First-principles data

When VTe2 (vanadium ditelluride) (P-3m1, #164) (element: Fe) is calculated with r2SCAN+rVV10, the average binding energy of interstitial Fe is -0.56 eV, the volumetric strain ΔV/V0 due to filling with Fe is 31.8 % and the E_hull of the Fe-filled phase (that phase excluded from the hull) is 286 meV/atom.